Computed values

formula & symmetry & case & theory & formation energy with the Fermi level at midgap [eV] \\
\hline
zinc monoarsenide & Pbca & O atom occupying an As lattice site (OAs), in the growth limit that most favours this defect & r2SCAN with HSE06 band edges & 2.21 \\
ordered Hf$_{0.5}$Zr$_{0.5}$O$_2$ & P$\bar{4}$m2 & Al atom occupying a Zr lattice site (AlZr), in the growth limit that most favours this defect & r2SCAN with HSE06 band edges & 0.39 \\